DFT results

With DFT (PBE), we obtain for InZnScO4 [R3m] ((0001) plane strained biaxially by -1%) a volume of 13 Å³ per atom.
Calculations on Nb4S3Se5 [P3m1] (-3% biaxial strain in the (0001) plane) with DFT (PBE) (remark: doubtful: the average over energy may be far from the value at the Fermi level itself, and can even change the other way) yield a density of states within about 0.4 eV of the Fermi level of 0.680 states/eV per atom.